- otherwise hydrogen-terminated Si(001) 2x1 surface, reaction SiH2CH3* → SiH* + CH4(g) (elimination from an adsorbed fragment; the group's CH3 leaves with one of its own H atoms) at the two atoms of one dimer (Si-SiH2CH3 and Si-H), lateral cell area of 2.36 nm²: r2SCAN+rVV10 zero-point correction to the activation barrier -0.07 eV, zero-point correction to the reaction energy (to the separated products) -0.03 eV